When the recoil ejection of F from the surface of amorphous HfO2 with 6.7 OH per nm², then modified (OH replaced by F: 0.8 per nm²) (outermost F atom with 1 F-Hf bond to the surface, recoil along the outward surface normal, 1.19 nm² cell, 0 K) is calculated with r2SCAN+rVV10 on r2SCAN geometries (remark: not checked against measurements; a learned potential made the glass), the rigid dissociation energy for loss of neutral F (no atoms relaxed) is 7.44 eV.